Relaxed structures from a DFT study of interstitial Ni at the Ga core of the Frank partial of vacancy type in GaAs (F-43m)

They can include metastable forms and reference structures, such as a clean host or a free molecule. Learned potentials proposed many of the starting structures, and made any amorphous part.

The defect in the dipole's cell (As308Ga308Ni, charge -1, net moment 1 μB), relaxed in r2SCAN:
617
Lattice="21.3215 -21.2769 -1.8854 20.0624 21.2769 1.9412 0 0 16.0337" pbc="T T T"
As 23.977 -11.87 0.049
Ga 26.297 -11.031 0.028
As 26.299 -8.569 0.031
Ga 28.545 -7.596 0.007
As 33.078 -7.455 0.034
Ga 7.865 -6.642 0.043
As 28.525 -5.183 0.026
Ga 24.008 -4.535 0.041
As 7.912 -4.174 0.033
As 35.289 -3.734 0.048
Ga 10.277 -3.619 -0.035
Ga 3.357 -2.96 0.029
Ga 29.671 -1.681 0.005
As 3.499 -0.475 0.042
As 37.718 -0.352 0.047
As 19.111 -18.34 0.09
Ga 21.499 -17.577 0.092
As 21.589 -15.114 0.071
Ga 23.949 -14.335 0.06
Ga 16.953 -14.097 0.076
As 17.006 -11.634 0.069
Ga 19.353 -10.946 0.063
Ga 12.429 -10.408 0.076
As 19.382 -8.497 0.061
As 12.446 -7.955 0.087
Ga 21.705 -7.752 0.051
Ga 14.813 -7.393 0.057
Ga 35.279 -6.261 0.053
As 21.709 -5.308 0.051
As 14.844 -4.962 0.059
Ga 17.188 -4.329 0.065
Ga 30.586 -3.888 0.052
Ga 37.645 -2.85 0.055
As 24.057 -2.104 0.055
As 17.234 -1.91 0.087
Ga 19.546 -1.173 0.068
Ga 26.313 -1.23 0.061
Ga 12.688 -0.6 0.09
Ga 14.942 2.116 0.212
As 12.588 1.734 0.859
Ga 9.478 7.574 1.796
As 7.367 6.183 1.937
As 14.088 7.655 1.924
As 9.539 10.034 1.876
As 16.308 11.026 1.949
Ga 11.691 11.335 1.914
Ga 27.468 -14.289 2.033
As 27.482 -11.783 2.038
Ga 29.692 -10.614 2.014
As 29.766 -8.152 2.03
Ga 25.159 -7.755 2.039
Ga 31.903 -6.793 2.046
As 25.159 -5.303 2.04
Ga 27.417 -4.361 2.029
As 4.503 -3.845 2.032
Ga 6.89 -3.175 2.043
As 27.746 -1.933 2.018
As 7.16 -0.67 2.033
As 34.102 -0.311 2.045
Ga 4.814 0.311 2.024
Ga 38.959 0.457 2.05
As 4.973 2.814 2.007
As 32.169 3.488 2.028
Ga 7.383 3.605 2.011
Ga 34.554 4.04 2.025
As 25.293 4.367 2.029
As 18.53 4.523 2.045
Ga 27.646 4.902 2.008
Ga 20.817 5.302 2.028
As 34.658 6.523 2.013
As 27.725 7.341 1.999
As 20.842 7.741 1.994
Ga 30.1 7.858 2.009
Ga 23.155 8.478 1.997
Ga 16.331 8.582 1.965
As 30.124 10.313 1.999
As 23.187 10.92 1.983
Ga 25.527 11.598 1.988
Ga 18.611 11.865 1.965
As 25.564 14.045 1.977
As 18.64 14.322 1.955
Ga 20.979 15.103 1.966
As 21.048 17.562 1.958
As 22.684 -18.407 2.099
Ga 17.946 -17.487 2.094
As 25.125 -15.149 2.066
As 18.069 -15.008 2.08
Ga 20.431 -14.274 2.077
As 20.486 -11.81 2.067
As 13.549 -11.337 2.07
Ga 22.824 -11.04 2.056
Ga 15.902 -10.716 2.073
As 22.848 -8.581 2.052
As 15.924 -8.267 2.073
As 8.958 -7.575 2.053
Ga 18.271 -7.622 2.066
Ga 11.307 -6.969 2.061
As 18.293 -5.186 2.07
As 11.322 -4.49 2.064
Ga 20.607 -4.453 2.059
As 31.912 -4.29 2.052
Ga 13.729 -4.117 2.064
Ga 34.067 -2.949 2.052
As 20.664 -2.017 2.069
As 13.697 -1.722 2.071
Ga 22.964 -1.247 2.061
Ga 16.071 -1.075 2.079
Ga 31.949 1.006 2.093
As 22.964 1.181 2.054
As 16.244 1.316 2.09
Ga 25.265 1.964 2.056
Ga 18.51 2.093 2.062
Ga 13.981 5.259 2.128
As 11.56 4.752 2.525
As 12.735 1.494 3.379
As 10.85 6.886 3.673
Ga 12.897 8.28 3.909
As 12.895 10.714 3.926
As 15.153 14.25 3.944
As 17.508 17.599 3.948
As 19.972 20.876 3.947
Ga 26.284 -11.036 4.043
As 26.288 -8.574 4.046
As 12.448 -7.941 4.043
Ga 28.52 -7.575 4.027
As 33.085 -7.47 4.049
As 28.503 -5.176 4.036
Ga 24.015 -4.538 4.048
Ga 30.562 -3.876 4.038
Ga 3.356 -2.963 4.028
Ga 29.537 -1.7 4.001
Ga 26.375 -1.24 4.032
As 3.499 -0.479 4
Ga 1.166 0.396 3.994
As 30.536 0.498 4.042
Ga 35.379 0.52 4.045
As 26.393 1.145 4.048
Ga 15.025 2.114 4.024
As 8.554 2.609 4.043
As 35.626 3.052 4.034
Ga 3.756 3.649 3.992
As 28.738 4.114 4.042
As 21.908 4.454 4.04
Ga 31.125 4.482 4.044
Ga 24.214 5.196 4.049
Ga 17.421 5.346 4.047
As 31.212 6.938 4.019
Ga 33.577 7.482 4.02
As 24.268 7.624 4.004
As 17.434 7.779 3.989
Ga 26.61 8.264 3.984
Ga 19.729 8.585 3.999
As 26.643 10.699 3.985
As 19.747 11.033 3.976
Ga 29.015 11.245 3.998
Ga 15.133 11.771 3.953
Ga 22.073 11.794 3.983
As 22.12 14.249 3.973
Ga 24.473 14.961 3.984
Ga 17.47 15.129 3.957
Ga 19.876 18.399 3.956
As 19.114 -18.341 4.101
Ga 21.502 -17.582 4.105
As 21.588 -15.118 4.084
Ga 23.946 -14.342 4.074
Ga 16.949 -14.104 4.082
As 23.969 -11.875 4.062
As 17.005 -11.64 4.074
Ga 19.352 -10.948 4.071
Ga 12.437 -10.393 4.059
As 19.384 -8.498 4.068
Ga 21.708 -7.753 4.059
Ga 14.813 -7.371 4.083
Ga 7.862 -6.647 4.059
Ga 35.282 -6.265 4.059
As 21.714 -5.308 4.06
As 14.835 -4.936 4.092
Ga 17.185 -4.325 4.075
As 7.901 -4.18 4.064
As 35.293 -3.737 4.054
Ga 37.647 -2.85 4.064
As 24.1 -2.105 4.053
As 17.231 -1.906 4.067
Ga 19.54 -1.165 4.061
Ga 12.693 -0.791 4.129
As 37.723 -0.352 4.055
Ga 8.24 0.105 4.147
As 19.545 1.265 4.094
Ga 21.841 2.021 4.056
As 15.161 4.507 4.089
Ga 10.268 -3.651 4.17
Ga 11.03 3.099 4.246
As 10.342 -1.236 4.81
Ga 28.61 1.825 4.799
Ga 9.56 7.337 5.793
As 9.601 9.888 5.835
As 7.352 6.148 5.901
As 13.994 7.529 5.944
Ga 11.691 11.312 5.929
Ga 27.502 -14.311 6.048
As 27.494 -11.8 6.036
Ga 29.722 -10.659 5.96
As 29.778 -8.18 6.006
Ga 31.897 -6.778 6.04
Ga 27.417 -4.367 6.046
As 31.894 -4.263 6.045
As 4.469 -3.858 6.041
As 27.749 -1.939 6.046
As 34.135 -0.332 6.049
Ga 4.668 0.332 6.027
Ga 31.938 0.871 6.041
Ga 25.219 1.907 6.04
As 4.955 2.817 5.997
As 32.158 3.412 6.03
Ga 7.379 3.599 6.017
Ga 34.531 4.026 6.034
As 25.338 4.338 6.029
Ga 27.668 5.057 6.025
Ga 20.799 5.294 6.043
As 34.653 6.512 6.025
As 27.71 7.453 6.013
As 20.853 7.736 6
Ga 30.106 7.884 6.015
Ga 16.246 8.517 5.984
Ga 23.163 8.483 6.004
As 30.132 10.334 6.007
As 23.187 10.922 5.99
As 16.285 10.98 5.964
Ga 25.533 11.576 5.997
Ga 18.591 11.843 5.976
As 25.564 14.029 5.99
As 18.63 14.306 5.964
Ga 20.971 15.094 5.973
As 21.045 17.557 5.962
As 22.695 -18.406 6.113
Ga 17.943 -17.486 6.1
As 25.142 -15.149 6.076
As 18.065 -15.007 6.089
Ga 20.427 -14.274 6.085
As 20.483 -11.81 6.076
As 13.539 -11.316 6.076
Ga 22.82 -11.039 6.066
Ga 15.901 -10.729 6.078
As 22.846 -8.58 6.063
As 15.926 -8.285 6.075
Ga 25.155 -7.754 6.051
As 8.973 -7.582 6.063
Ga 18.27 -7.626 6.073
Ga 11.356 -7.096 6.075
As 25.157 -5.303 6.053
As 18.29 -5.192 6.075
As 11.407 -4.671 6.081
Ga 20.604 -4.458 6.064
Ga 13.74 -4.013 6.098
Ga 6.836 -3.174 6.059
Ga 34.076 -2.951 6.054
As 20.654 -2.023 6.066
As 13.841 -1.57 6.138
Ga 22.967 -1.257 6.054
Ga 16.186 -1.033 6.085
As 6.918 -0.65 6.08
Ga 38.973 0.454 6.059
As 22.936 1.17 6.05
As 16.04 1.369 6.13
Ga 18.369 2.111 6.079
As 18.5 4.537 6.071
Ga 13.888 5.08 6.076
As 12.1 3.442 6.384
As 10.368 -1.192 7.341
Ga 28.61 1.827 7.275
As 10.707 6.881 7.85
Ga 12.827 8.213 7.938
As 12.884 10.669 7.936
Ga 26.296 -11.035 8.046
As 26.297 -8.576 8.049
Ga 28.544 -7.606 8.026
As 33.08 -7.457 8.045
As 28.517 -5.198 8.041
Ga 10.276 -3.618 7.982
Ga 3.357 -2.96 8.046
Ga 8.312 0.209 7.97
Ga 1.167 0.397 8.035
As 30.535 0.499 8.038
As 26.394 1.15 8.033
As 19.551 1.259 8.048
Ga 21.846 2.018 8.049
As 8.591 2.823 8.037
As 35.625 3.05 8.036
Ga 3.776 3.649 8.004
As 28.737 4.12 8.015
As 21.916 4.452 8.039
Ga 31.125 4.484 8.013
Ga 24.22 5.195 8.011
As 31.212 6.94 8.017
Ga 33.573 7.496 8.022
As 24.266 7.622 8.012
As 17.444 7.779 7.985
Ga 26.609 8.261 8.037
Ga 19.736 8.582 7.994
As 26.639 10.695 8.015
As 19.748 11.03 7.982
Ga 29.01 11.242 8.012
Ga 15.113 11.762 7.958
Ga 22.072 11.79 7.992
As 15.151 14.247 7.953
As 22.112 14.244 7.981
Ga 24.461 14.951 7.987
Ga 17.468 15.13 7.964
As 17.514 17.601 7.956
Ga 19.884 18.402 7.966
As 20.002 20.879 7.957
As 19.111 -18.34 8.106
Ga 21.499 -17.578 8.109
As 21.588 -15.115 8.088
Ga 23.948 -14.337 8.077
Ga 16.953 -14.097 8.093
As 23.976 -11.872 8.066
As 17.006 -11.633 8.086
Ga 19.353 -10.945 8.08
Ga 12.429 -10.408 8.093
As 19.383 -8.496 8.078
As 12.446 -7.955 8.104
Ga 21.706 -7.751 8.069
Ga 14.813 -7.392 8.074
Ga 7.865 -6.642 8.061
Ga 35.28 -6.263 8.068
As 21.711 -5.306 8.069
As 14.844 -4.962 8.075
Ga 24.012 -4.536 8.057
Ga 17.188 -4.328 8.081
As 7.912 -4.174 8.051
Ga 30.564 -3.877 8.053
As 35.293 -3.736 8.061
Ga 37.647 -2.851 8.07
As 24.097 -2.103 8.054
As 17.23 -1.91 8.101
Ga 29.538 -1.701 8.079
Ga 19.541 -1.172 8.077
Ga 26.371 -1.234 8.054
Ga 12.686 -0.6 8.108
As 3.5 -0.475 8.059
As 37.723 -0.353 8.062
Ga 35.38 0.518 8.053
Ga 10.697 4.382 8.142
As 15.102 4.521 8.119
Ga 17.377 5.348 8.081
Ga 14.94 2.117 8.23
As 12.586 1.734 8.879
Ga 9.478 7.574 9.813
As 14.089 7.654 9.941
As 9.538 10.034 9.894
Ga 11.691 11.333 9.928
Ga 29.692 -10.614 10.034
As 29.766 -8.152 10.049
Ga 27.417 -4.361 10.04
As 31.912 -4.29 10.043
As 4.502 -3.844 10.05
Ga 22.963 -1.247 10.049
Ga 4.814 0.311 10.042
Ga 31.949 1.007 9.986
Ga 25.265 1.964 10.026
As 4.973 2.814 10.024
As 32.169 3.489 10.031
Ga 7.383 3.606 10.028
Ga 34.554 4.04 10.038
As 25.293 4.366 10.035
Ga 27.646 4.902 10.049
Ga 20.817 5.302 10.042
As 7.367 6.183 9.954
As 34.658 6.524 10.028
As 27.725 7.341 10.028
As 20.841 7.741 10.011
Ga 30.1 7.858 10.023
Ga 23.155 8.478 10.015
Ga 16.331 8.582 9.982
As 30.124 10.313 10.015
As 23.187 10.92 10
As 16.309 11.025 9.967
Ga 25.527 11.598 10.006
Ga 18.612 11.865 9.983
As 25.563 14.045 9.995
As 18.64 14.321 9.972
Ga 20.979 15.103 9.984
As 21.049 17.562 9.976
As 22.684 -18.407 10.117
Ga 17.946 -17.487 10.11
As 25.125 -15.149 10.083
As 18.069 -15.008 10.097
Ga 20.431 -14.274 10.094
Ga 27.468 -14.289 10.051
As 20.486 -11.81 10.084
As 27.482 -11.783 10.056
As 13.546 -11.342 10.086
Ga 22.824 -11.04 10.072
Ga 15.899 -10.719 10.089
As 22.848 -8.581 10.07
As 15.922 -8.269 10.089
Ga 25.159 -7.755 10.056
As 8.958 -7.577 10.07
Ga 18.269 -7.623 10.083
Ga 11.307 -6.97 10.078
Ga 31.903 -6.793 10.053
As 25.159 -5.303 10.059
As 18.292 -5.187 10.086
As 11.322 -4.49 10.081
Ga 20.606 -4.454 10.075
Ga 13.729 -4.117 10.081
Ga 6.889 -3.175 10.06
Ga 34.067 -2.949 10.06
As 20.664 -2.017 10.069
As 27.745 -1.933 10.059
As 13.697 -1.723 10.088
Ga 16.071 -1.075 10.095
As 7.16 -0.67 10.05
As 34.102 -0.311 10.052
Ga 38.958 0.456 10.067
As 22.964 1.18 10.051
As 16.244 1.316 10.106
Ga 18.509 2.093 10.076
As 18.53 4.523 10.061
Ga 13.982 5.258 10.146
As 11.56 4.751 10.541
As 12.736 1.494 11.398
As 10.851 6.886 11.69
Ga 12.897 8.28 11.926
As 12.895 10.714 11.941
Ga 28.522 -7.564 12.047
Ga 30.585 -3.886 12.038
Ga 3.355 -2.963 12.045
Ga 26.317 -1.237 12.025
As 3.498 -0.479 12.018
Ga 1.165 0.396 12.012
As 30.593 0.555 12.021
As 26.338 1.146 12.034
Ga 15.028 2.113 12.042
As 35.626 3.054 12.048
Ga 3.755 3.649 12.01
As 31.205 6.926 12.031
Ga 33.572 7.476 12.035
As 24.268 7.619 12.019
As 17.434 7.778 12.006
Ga 26.609 8.266 12.005
Ga 19.729 8.584 12.016
As 26.642 10.7 12.004
As 19.747 11.032 11.994
Ga 29.015 11.242 12.016
Ga 15.133 11.771 11.97
Ga 22.073 11.793 12.001
As 22.12 14.249 11.991
As 15.153 14.25 11.961
Ga 24.473 14.962 12.001
Ga 17.469 15.129 11.974
As 17.508 17.599 11.965
Ga 19.876 18.399 11.974
As 19.972 20.876 11.964
As 19.113 -18.341 12.118
Ga 21.501 -17.581 12.122
As 21.588 -15.117 12.101
Ga 23.947 -14.34 12.091
Ga 16.951 -14.102 12.099
As 23.97 -11.872 12.079
As 17.006 -11.639 12.091
Ga 26.285 -11.031 12.061
Ga 19.353 -10.947 12.088
Ga 12.435 -10.397 12.075
As 26.291 -8.567 12.064
As 19.383 -8.499 12.085
As 12.447 -7.944 12.06
Ga 21.706 -7.753 12.076
As 33.083 -7.467 12.06
Ga 14.811 -7.374 12.099
Ga 7.862 -6.647 12.076
Ga 35.28 -6.264 12.074
As 21.712 -5.31 12.077
As 28.513 -5.161 12.05
As 14.835 -4.938 12.108
Ga 24.012 -4.537 12.064
Ga 17.184 -4.326 12.091
As 7.902 -4.18 12.08
As 35.29 -3.735 12.067
Ga 37.645 -2.849 12.08
As 24.058 -2.106 12.051
As 17.234 -1.907 12.081
Ga 29.672 -1.679 12.076
Ga 19.545 -1.167 12.07
Ga 12.695 -0.791 12.147
As 37.718 -0.351 12.071
Ga 35.372 0.522 12.058
As 19.548 1.263 12.106
Ga 21.846 2.017 12.063
As 8.555 2.609 12.06
As 28.736 4.075 12.082
As 15.162 4.506 12.107
As 21.906 4.451 12.054
Ga 31.122 4.467 12.056
Ga 24.212 5.19 12.058
Ga 17.422 5.344 12.064
Ga 10.269 -3.652 12.187
Ga 8.24 0.105 12.164
Ga 11.031 3.098 12.263
As 10.343 -1.236 12.827
Ga 28.56 1.761 12.778
Ga 9.561 7.337 13.81
As 7.352 6.147 13.919
As 9.603 9.888 13.853
Ga 11.691 11.315 13.943
Ga 29.722 -10.658 13.977
As 29.779 -8.178 14.023
Ga 4.668 0.332 14.044
As 4.955 2.817 14.014
As 32.171 3.435 14.047
Ga 7.379 3.599 14.034
As 25.329 4.336 14.046
Ga 27.658 5.047 14.042
As 34.655 6.517 14.042
As 27.709 7.444 14.029
As 13.994 7.53 13.961
As 20.853 7.732 14.017
Ga 30.104 7.874 14.032
Ga 16.246 8.517 14.001
Ga 23.164 8.478 14.021
As 30.131 10.327 14.024
As 23.187 10.918 14.007
As 16.284 10.981 13.981
Ga 25.532 11.578 14.014
Ga 18.591 11.843 13.994
As 25.564 14.03 14.007
As 18.629 14.306 13.982
Ga 20.97 15.094 13.99
As 21.044 17.557 13.98
As 22.695 -18.406 14.13
Ga 17.945 -17.485 14.118
As 25.143 -15.149 14.093
As 18.067 -15.005 14.106
Ga 20.429 -14.271 14.102
Ga 27.502 -14.31 14.065
As 20.486 -11.807 14.093
As 27.495 -11.799 14.053
As 13.535 -11.322 14.093
Ga 22.823 -11.033 14.083
Ga 15.898 -10.732 14.095
As 22.852 -8.572 14.08
As 15.923 -8.288 14.092
Ga 25.161 -7.735 14.068
As 8.973 -7.584 14.08
Ga 18.267 -7.628 14.09
Ga 11.357 -7.097 14.092
Ga 31.901 -6.784 14.057
As 25.175 -5.276 14.07
As 18.288 -5.194 14.092
As 11.407 -4.671 14.098
Ga 20.601 -4.461 14.081
Ga 27.449 -4.339 14.063
As 31.898 -4.274 14.062
Ga 13.741 -4.014 14.115
As 4.469 -3.857 14.057
Ga 6.836 -3.174 14.076
Ga 34.071 -2.96 14.071
As 20.644 -2.026 14.083
As 27.582 -1.868 14.063
Ga 22.953 -1.26 14.071
Ga 16.193 -1.034 14.102
As 6.919 -0.651 14.096
Ni 29.313 -0.327 14.059
As 34.135 -0.335 14.066
Ga 38.968 0.454 14.076
Ga 31.971 0.913 14.058
As 22.925 1.167 14.067
As 16.045 1.368 14.147
Ga 25.205 1.907 14.056
Ga 18.376 2.108 14.096
Ga 34.545 4.034 14.051
As 18.501 4.534 14.088
Ga 13.888 5.081 14.094
Ga 20.8 5.29 14.06
As 13.846 -1.571 14.155
As 12.1 3.442 14.402
Ga 28.559 1.764 15.33
As 10.37 -1.192 15.357
As 10.708 6.882 15.866
Ga 8.312 0.209 15.986
Ga 3.776 3.649 16.021
As 28.735 4.081 16.007
Ga 31.123 4.469 16.034
Ga 24.217 5.188 16.035
As 31.205 6.928 16.038
Ga 33.568 7.49 16.041
As 24.266 7.618 16.031
As 17.444 7.778 16.002
Ga 12.826 8.216 15.954
Ga 26.607 8.263 16.05
Ga 19.736 8.581 16.011
As 12.881 10.673 15.953
As 26.639 10.696 16.029
As 19.748 11.029 15.999
Ga 29.01 11.24 16.028
Ga 15.112 11.764 15.975
Ga 22.072 11.789 16.008
As 15.148 14.249 15.969
As 22.111 14.243 15.997
Ga 24.461 14.952 16.004
Ga 17.466 15.131 15.981
As 17.51 17.602 15.973
Ga 19.882 18.403 15.983
As 19.998 20.88 15.974
Ga 1.166 0.397 16.051
Ga 35.373 0.521 16.073
As 30.59 0.556 16.092
As 26.338 1.152 16.08
As 19.555 1.257 16.07
Ga 21.85 2.015 16.075
As 8.592 2.822 16.054
As 35.626 3.052 16.056
As 21.914 4.449 16.059
As 15.104 4.521 16.135
Ga 17.378 5.347 16.098
Ga 10.697 4.383 16.159
